Simulation summary

At the r2SCAN+rVV10 level, the (001) facet of tetragonal NiPd4Fe4 in I4/mmm (3.6 Å film) shows a largest spin moment on one atom of 3.301 μB.

According to DFT-PBEsol, the (110) facet of tetragonal neptunium tetrachloride in I41/amd (17.4 Å film) has a largest spin moment on one atom of 3.106 μB.

At the DFT-r2SCAN level, Pt replacing Fe (PtFe) (site 2 of 2) in rhombohedral Fe4Mn3 in R3 (1 in 20) (remark: doubtful: the cells may be in different spin or electronic states, so their differences needn't come from the stated change) shows a largest spin moment on one atom of 3.714 μB.

According to r2SCAN+rVV10, orthorhombic CoK2S2 in Ibam (remark: not the ground state) has a largest spin moment on one atom of 2.456 μB.

According to DFT-PBEsol, Nb replacing Si (NbSi) (site 2 of 4) in triclinic silica in P1 (12.5% Nb) (remark: doubtful: differences from other cells or methods may come from unequal k-meshes, smearings or other settings) has a largest spin moment on one atom of 0.438 μB.

At the r2SCAN+rVV10 level, Ni replacing Ga (NiGa) (site 2 of 6) in trigonal AlGa3P3Sb in P3m1 (1 in 18) shows a largest spin moment on one atom of 0.569 μB.

According to DFT-r2SCAN, TlMnAlF6 in P312 has a largest spin moment on one atom of 4.434 μB.

According to DFT (LDA), a nanosheet of monoclinic PtSn2VS8 in Cm (1 layer) has a largest spin moment on one atom of 1.001 μB.

According to DFT-HSE06, the (010) facet of fergusonite gadolinium niobate (5.5 Å film) has a largest spin moment on one atom of 6.909 μB.

At the DFT-HSE06 level, Re replacing Ca (ReCa) in titanite-type CaGe2O5 in C2/c (16.7% Re) (remark: doubtful: the result may have an error that comes from the set-up or the analysis) shows a largest spin moment on one atom of 1.802 μB.

According to optPBE-vdW, the (11-20) facet of rhombohedral TlRuF6 in R-3m (11.5 Å film) has a largest spin moment on one atom of 2.067 μB.

According to DFT-r2SCAN, a (101) surface slab of Ti2La3N6 (about 8 Å thick (on the ordered crystal's own axes), with Cr for the outermost Ti) has a largest spin moment on one atom of 1.315 μB.